Simulation summary

| Formula | Space group | System | Method | Remark | Electron effective mass m* [m0] |
|---|---|---|---|---|---|
| CsInTe2 | C2 | - | SOGGA | - | 0.91 |
| YRhF6 | R-3 | - | r²SCAN | doubtful | 1.82 |
| LiCu<sub>2</sub>VS<sub>3</sub>Se | Cm, monoclinic | - | HLE16 | - | 3.36 |
| YGaO<sub>3</sub> | R-3c, rhombohedral | - | HSE | - | 0.49 |
| Cs2B2ZrO6 | R-3m | - | r²SCAN | - | 1.04 |
| CsRbCdZnF<sub>6</sub> | F-43m, cubic | - | GGA-PBEsol | - | 0.41 |
| Rb<sub>4</sub>BeP<sub>2</sub> | R-3m, rhombohedral | - | TASK | - | 0.41 |
| BeZnSi2P4 | I-4 | - | mBJ | doubtful | 0.42 |
| GaB<sub>4</sub>P<sub>4</sub>Sb | I-4, tetragonal | - | GGA-PBEsol | - | 0.31 |
| MgCdZn<sub>2</sub>S<sub>3</sub>Se | Cm, monoclinic | - | revTPSS | - | 0.17 |
| SrGeSSe | P4/mmm, tetragonal | - | GGA-PBEsol | - | 0.17 |
| BaSrCa2O8 | C2/m | - | GGA-PBEsol | doubtful | 0.80 |
| Ba<sub>3</sub>Sc<sub>2</sub>Cu<sub>2</sub>O<sub>5</sub>Te<sub>2</sub> | I4/mmm, tetragonal | - | DFT-LDA | - | 0.34 |
| Ag<sub>2</sub>HgSiTe<sub>2</sub>Se<sub>2</sub> | Pc, monoclinic | - | TASK | - | 0.14 |
| AlGaPSb | Cc, monoclinic | - | r²SCAN | doubtful | 0.42 |
| Sr<sub>2</sub>ScNbO<sub>6</sub> | Fm-3m, cubic | - | vdW-DF2 | - | 0.67 |
| ScAsSe3 | P21/m | - | GGA-PBEsol | doubtful | 0.56 |
| MgPb<sub>2</sub>ZnTe<sub>4</sub> | R3m, rhombohedral | - | r2SCAN+rVV10+SOC | - | 0.44 |
| Mg<sub>2</sub>TeSe | P4/mmm, tetragonal | 1/1 superlattice | r²SCAN | - | 0.26 |
| AlScGe<sub>2</sub>O<sub>7</sub> | C2, monoclinic | - | DFT-LDA | - | 0.43 |
| BeZn<sub>4</sub>SSe<sub>4</sub> | R3m, rhombohedral | - | r²SCAN | - | 0.16 |
| LiZnSbO<sub>4</sub> | I-4, tetragonal | - | r²SCAN | - | 0.42 |
| BaCa<sub>2</sub>SiO<sub>5</sub> | P-42m, tetragonal | - | GGA-PBEsol | - | 0.42 |
| PbAt<sub>2</sub> | P6<sub>3</sub>mc, hexagonal | - | r2SCAN+SOC | - | 0.13 |